Calculated properties

Task: estimate the r²SCAN+SOC result for BeZnSnPbSb4 in I-4.
Answer: density of states within about 0.2 eV of the Fermi level 0.083 states/eV per atom

Q: What does r²SCAN+rVV10 give for TaRhAgCu in F-43m (constrained to the TaRhCoCu lattice)?
A: The density of states within about 0.2 eV of the Fermi level is 0.790 states/eV per atom and the mean Fermi velocity is 2.985 10⁵ m/s.

Q: What does SCAN give for ZrTaSi in P4/nmm?
A: The density of states within about 0.2 eV of the Fermi level is 0.413 states/eV per atom.

Q: What does DFT (PBEsol) give for MoPt2Ni in P4/mmm?
A: The density of states within about 0.2 eV of the Fermi level is 1.046 states/eV per atom, the mean Fermi velocity is 3.985 10⁵ m/s, the Poisson's ratio (Hill average) is 0.288, the longitudinal speed of sound in a polycrystal is 5.274 km/s, the transverse speed of sound in a polycrystal is 2.876 km/s and the elastic Debye temperature is 397.8 K.

Task: estimate the DFT (PBEsol) result for Mo3PtGeSi3 in P4mm.
Answer: density of states within about 0.2 eV of the Fermi level 0.715 states/eV per atom

Q: What does HISS+SOC give for CoPdP in P4/nmm?
A: The density of states within about 0.2 eV of the Fermi level is 0.126 states/eV per atom.

Task: estimate the r2SCAN meta-GGA result for SrCaLi in P4/nmm (remark: doubtful).
Answer: density of states within about 0.2 eV of the Fermi level 0.974 states/eV per atom

Q: What does PBEsol+SOC give for FePt2Hg in P4/mmm (constrained to the FePt2Zn lattice)?
A: The density of states within about 0.2 eV of the Fermi level is 0.576 states/eV per atom, the largest spin moment on one atom is 2.810 μB and the largest orbital moment on one atom, in size is 0.051 μB.

Q: What does DFT-LDA give for In2Te in C2/m (biaxially strained by -3% in the (001) plane)?
A: The density of states within about 0.2 eV of the Fermi level is 0.329 states/eV per atom.

Task: estimate the r2SCAN meta-GGA result for BaPdPbSi2 in I4mm (constrained to the BaPdGeSi2 lattice).
Answer: density of states within about 0.2 eV of the Fermi level 0.318 states/eV per atom

Task: estimate the r2SCAN meta-GGA result for HfTi2N in Cmmm.
Answer: density of states within about 0.2 eV of the Fermi level 0.418 states/eV per atom and mean Fermi velocity 3.779 10⁵ m/s

Q: What does optB88-vdW give for Ba2Zn4Bi3P in C222 (biaxially strained by +3% in the (001) plane) (remark: doubtful)?
A: The density of states within about 0.2 eV of the Fermi level is 0.260 states/eV per atom.

Task: estimate the DFT (PBEsol) result for ScZr3 in P-6m2 (constrained to the YZr3 lattice).
Answer: density of states within about 0.2 eV of the Fermi level 1.176 states/eV per atom, mean Fermi velocity 2.165 10⁵ m/s, Drude plasma energy (mean over directions) 2.696 eV, Drude plasma energy (in the basal plane) 3.010 eV, Drude plasma energy (along c) 1.918 eV and resistivity times mean free path, ρλ (mean over directions) 21.95 10⁻¹⁶ Ω m²

Q: What does r2SCAN meta-GGA give for Ta2Nb2Pt in Cm (ε_[010] = +3.6%, uniaxial)?
A: The density of states within about 0.2 eV of the Fermi level is 0.762 states/eV per atom, the energy relative to the unstrained cell is 11.07 meV/atom and the uniaxial stress, positive in tension is 5.485 GPa.

Q: What does DFT (PBEsol) give for ordered InAs0.25P0.75 in Pm-3m (ε_[110] = +2%, uniaxial)?
A: The density of states within about 0.2 eV of the Fermi level is 0.565 states/eV per atom, the energy relative to the unstrained cell is 1.855 meV/atom and the uniaxial stress, positive in tension is 1.461 GPa.

Task: estimate the HSE06 hybrid DFT result for ordered CdSnS0.5SeTe0.5 in Pmm2.
Answer: density of states within about 0.2 eV of the Fermi level 0.159 states/eV per atom